Computed values

Crystal, Theory, Remark, n-SBH [eV], p-SBH [eV]
Ag(111) contact to Mg₂GeO₄(111), r2SCAN+rVV10 with HSE06 band edges, this method failed a lab check: a barrier's change between two metals on one substrate, 0.532, 4.72
Al(110) contact to Sb₂AsS₂(201̄), r2SCAN+rVV10 with HSE06 band edges, this method failed a lab check: a barrier's change between two metals on one substrate, 0.302, 0.305